First-principles data

* N vacancy near the Si₃N₄-on-Si(001) interface after O addition to the defect, a-Si₃N₄ side of interface 1, d = 0.3 Å: r²SCAN (remark: one site in one model; the carrier is trapped on other atoms nearby; the defect moves or rebonds away from this site; includes a wider rearrangement of the stack; its depth differs with its charge; not checked against measurements) O binding energy with respect to the isolated atom, Fermi energy at the valence-band edge of Si (positive if binding is favourable) 10.59 eV
* dissociation of adsorbed CH₃CH(CH₃)OH into adsorbed CH₃CH(CH₃)O and H on Cl-precovered Ir(111) (7.8 Cl atoms per nm²), lateral cell area: 1.03 nm²: harmonic transition-state theory on rev-vdW-DF2 (remark: this method missed its lab check on clean surfaces' barriers; the barrier may be too high, as the path starts above the reactants' lowest state; the search may have missed a lower arrangement of the layer; may be too fast, as any rise to the separated fragments isn't counted) log10(reaction probability per collision from the gas) at 300 °C, site blocking by the layer ignored -10.9
* cubic dysprosium sesquioxide, Ru-on-Dy substitution, site 8a, first coordination shell 6 × O, average site–O distance 2.28 Å: r²SCAN with HSE06 band edges (remark: less sure for a partly filled d or f shell; the host's gap may be too narrow) (+2/+1) level relative to the valence band maximum 2.13 eV, (+2/+1) level's depth below the conduction band minimum 3.32 eV, (+1/0) level relative to the valence band maximum 3.04 eV, (+1/0) level's depth below the conduction band minimum 2.41 eV, (0/−1) level relative to the valence band maximum 3.85 eV, (0/−1) level's depth below the conduction band minimum 1.60 eV
* H interstitial in 3:1:2 (In:Sn:Zn) amorphous In-Sn-Zn oxide: r²SCAN + transition-state theory (remark: a learned potential made the glass; the activation energy is too high, to judge by measurements on In-Ga-Zn oxides) standard deviation among samples of the activation energy of the defect diffusivity D, charge +1, 100 to 400 °C 0.06 eV